DFT results

Compound  Space group  Method  Calculated Kane energy of the transition across the least direct gap [eV]
Cs3BN2  C2/c, no. 15  r2SCAN+rVV10  0.00
LiNbMoO6  Pc, no. 7  DFT (r2SCAN)  0.03